Computed values

| compound | system | theory | remark | segregation energy relative to a substitutional site in bulk RuAl (negative = favorable segregation) [eV] |
|---|---|---|---|---|
| titanium atom replacing aluminum at the Σ3 [1-10](112) symmetric tilt grain boundary in RuAl of CsCl type | segregation site: most compressed Al, boundary area per solute atom = 0.87 nm² | DFT (r2SCAN) | not checked against measurements; the host has moments that may be an artifact | 0.03 |